Computed values

According to DFT-PBEsol, randomly placed Zn atoms on Mo sites in Mo [Im-3m] (6.0 per 100 lattice sites) has a typical nearest-neighbor distance d(Zn–Zn) of 3.19 Å, a typical distance d(Zn–Mo) to the closest Mo atom of 2.71 Å and a typical nearest-neighbor distance d(Mo–Mo) of 2.67 Å.

At the DFT-PBEsol level, a random distribution of Zn on the Ir sublattice of Ir [Fm-3m, No. 225] (N_defects/N_sites = 12.0/100) shows a typical nearest-neighbor distance d(Zn–Zn) of 2.70 Å, a typical distance d(Zn–Ir) to the closest Ir atom of 2.69 Å and a typical nearest-neighbor distance d(Ir–Ir) of 2.68 Å.